First-principles data

r2SCAN+rVV10 gives a surface Si atom (bonded to 3 N, and to O of the adsorbate; 0.3 Å below the adsorbate-free surface's top heavy atom; one of 3 alike) beside intact adsorbed W(CO)6 on beta-Si$_3$N$_4$ (0001) (clean surface) (coverage 0.67 per nm²) (remark: the surface is metastable, as it has a lower form) a shortest Si-N bond distance of 1.72 Å, a d$_{max}$(Si–N) of 1.76 Å and a length of the Si-O bond to the adsorbed species of 1.63 Å.